First-principles data

## Pb2TlKCl6 (R3), ε_biax = +2% in the (10-10) plane
r²SCAN results
static dielectric constant: 19